Simulation summary

According to HSE, monoclinic Y(SeO3)F (P2_1/m) has an enthalpy of formation of -2.49 eV per atom.

At the GGA-PBE level, alpha-quartz SiO2 (P3121) shows a total magnetic moment per atom of 0.00 Bohr magnetons per atom.